r²SCAN+rVV10 gives orthorhombic Pd3PtS4 (space group Fmmm) an energy of mixing from PtS and PdS in the P42/mmc structure of -1.057 meV/atom.

revTPSS predicts that tetragonal PdPtS2 (space group I4122) has an energy of mixing from PtS and PdS in the P42/mmc structure of -1.102 meV/atom.